Relaxed structures from a DFT study of the aqueous equilibrium [Ge(OH)6]²⁻ + C4H6O5 ⇌ [Ge(C4H3O5)(OH)3]²⁻ + 3 H2O; ligand, in any protonation state: L-malate

They can include metastable forms and fragments. Learned potentials proposed many of the starting structures.

A dissolved species (4 C, 1 Ge, 6 H and 8 O atoms, charge -2, singlet), relaxed in B3LYP-D4 in a continuum of water:
19
pbc="F F F"
Ge -1.748 0.051 -0.364
O -0.48 0.945 0.598
C 0.833 1.015 0.071
C 1.831 0.268 0.958
C 1.581 -1.238 1.109
O 1.129 -1.869 0.106
O 1.876 -1.768 2.212
C 0.844 0.539 -1.386
O 1.873 0.596 -2.07
O -0.299 0.136 -1.824
H 1.141 2.075 0.036
H 2.841 0.391 0.531
H 1.848 0.738 1.951
O -1.592 -1.741 -0.295
O -2.86 0.713 -1.62
O -3.056 0.292 0.902
H -0.628 -1.942 -0.224
H -2.391 0.79 -2.465
H -2.742 0.009 1.773

A dissolved species (4 C, 1 Ge, 8 H and 9 O atoms, charge -2, singlet), relaxed in B3LYP-D4 in a continuum of water:
22
pbc="F F F"
Ge 0.551 0.826 -1.302
O -0.049 -0.84 -0.735
C -1.236 -0.849 0.018
C -1.175 -1.861 1.159
C -0.154 -1.608 2.273
O 0.389 -0.463 2.373
O 0.063 -2.558 3.069
C -1.588 0.571 0.481
O -0.851 1.498 -0.034
O -2.539 0.791 1.24
H -2.089 -1.142 -0.627
H -2.164 -1.919 1.644
H -0.988 -2.86 0.737
O 1.148 2.566 -1.499
O 2.035 -0.001 -2.036
O -0.559 0.903 -2.777
O 1.722 0.89 0.597
H 1.647 2.828 -0.712
H 2.604 0.676 -2.43
H -0.536 1.79 -3.166
H 2.553 0.413 0.446
H 1.217 0.349 1.28

A dissolved species (4 C, 1 Ge, 8 H and 9 O atoms, charge -2, singlet), relaxed in B3LYP-D4 in a continuum of water:
22
pbc="F F F"
Ge 0.516 0.861 -1.246
O -0.017 -0.82 -0.617
C -1.187 -0.837 0.16
C -1.075 -1.804 1.336
C -0.048 -1.476 2.425
O 0.157 -2.361 3.293
O 0.516 -0.336 2.431
C -1.571 0.588 0.58
O -0.877 1.519 0.01
O -2.506 0.81 1.357
H -2.047 -1.176 -0.455
H -2.055 -1.885 1.836
H -0.854 -2.809 0.946
O 0.933 2.657 -1.451
O 2.072 0.192 -2.003
O -0.61 0.752 -2.719
O 1.747 0.943 0.545
H 1.756 2.715 -1.958
H 1.893 -0.03 -2.929
H -0.606 1.602 -3.183
H 2.583 0.481 0.373
H 1.281 0.414 1.269

A dissolved species with 12 outer waters (4 C, 1 Ge, 30 H and 20 O atoms, charge -2, singlet), relaxed in B3LYP-D4 in a continuum of water:
55
pbc="F F F"
Ge -1.14 -0.085 -1.034
O -0.125 0.71 0.267
C 1.258 0.917 0.036
C 2.1 0.082 1.005
C 1.839 -1.418 0.882
O 1.891 -1.928 -0.27
O 1.587 -2.063 1.943
C 1.57 0.639 -1.435
O 2.687 0.908 -1.919
O 0.598 0.17 -2.115
H 1.491 1.982 0.205
H 3.167 0.262 0.797
H 1.897 0.419 2.03
O -0.896 -1.87 -1.195
O -1.956 0.793 -2.37
O -2.664 -0.113 -0.041
H 0.062 -2.062 -1.155
H -1.36 1.014 -3.128
H -2.56 -0.604 0.812
O -3.749 2.288 0.675
H -3.612 2.782 -0.164
H -3.413 1.385 0.442
O -2.538 -1.569 2.281
H -2.339 -2.403 1.792
H -1.72 -1.379 2.804
O -0.254 -1.049 3.728
H -0.197 -0.071 3.828
H 0.478 -1.311 3.122
O 2.184 1.448 -4.592
H 2.626 2.285 -4.804
H 2.447 1.247 -3.661
O -0.247 1.707 4.075
H -0.677 2.115 3.278
H -0.82 1.94 4.821
O -1.206 2.723 1.746
H -2.16 2.675 1.507
H -0.807 2.01 1.191
O 1.71 -4.629 -0.712
H 1.797 -3.653 -0.572
H 1.299 -4.918 0.124
O -1.886 -3.701 0.646
H -1.554 -3.072 -0.036
H -1.072 -4.051 1.078
O -3.048 3.264 -1.868
H -2.301 3.877 -1.797
H -2.634 2.384 -2.05
O 0.484 -4.506 1.855
H 0.465 -4.863 2.755
H 0.933 -3.617 1.918
O -0.583 1.591 -4.621
H -0.827 2.516 -4.778
H 0.405 1.585 -4.605
O 4.575 2.368 -0.529
H 3.893 1.843 -1.009
H 4.899 3.004 -1.183

A dissolved species with 12 outer waters (4 C, 1 Ge, 32 H and 21 O atoms, charge -2, singlet), relaxed in B3LYP-D4 in a continuum of water:
58
pbc="F F F"
Ge -1.389 0.353 0.057
O -0.221 1.591 0.839
C 0.944 1.872 0.097
C 2.181 2.001 0.985
C 2.75 0.717 1.581
O 2.177 -0.391 1.375
O 3.814 0.827 2.256
C 1.121 0.83 -1.011
O 2.13 0.796 -1.727
O 0.128 0.02 -1.152
H 0.824 2.836 -0.435
H 2.992 2.48 0.416
H 1.949 2.69 1.813
O -2.178 -1.183 -0.652
O -2.18 1.523 -1.117
O -2.558 0.58 1.476
H -2.204 -1.878 0.023
H -2.401 1.136 -1.996
H -3.431 0.235 1.234
O -0.327 -1.106 1.321
H 0.629 -0.806 1.364
H -0.669 -1.048 2.248
O -4.594 -1.008 -1.854
H -4.834 -1.898 -2.148
H -3.736 -1.118 -1.365
O 0.091 -3.694 0.306
H -0.144 -2.832 0.716
H -0.161 -3.574 -0.631
O -1.631 -0.631 3.673
H -2.087 -0.08 2.984
H -1.163 0.002 4.238
O -1.472 3.919 1.604
H -2.265 3.903 1.027
H -1.007 3.081 1.37
O -3.034 0.527 -3.589
H -2.407 -0.117 -3.994
H -3.695 -0.035 -3.126
O -0.545 -2.684 -2.378
H -1.045 -2.059 -1.804
H 0.389 -2.361 -2.387
O 2.76 -2.812 0.105
H 2.692 -1.963 0.593
H 1.873 -3.222 0.227
O 2.155 -1.955 -2.481
H 2.171 -0.98 -2.37
H 2.447 -2.289 -1.6
O -1.261 -1.324 -4.675
H -1.013 -1.891 -3.903
H -1.699 -1.924 -5.298
O 4.837 -1.478 3.294
H 5.583 -1.191 3.84
H 4.462 -0.64 2.919
O -3.606 3.592 -0.237
H -3.128 2.789 -0.588
H -4.403 3.244 0.189
O 5.016 3.237 2.657
H 5.8 3.027 3.185
H 4.573 2.363 2.506
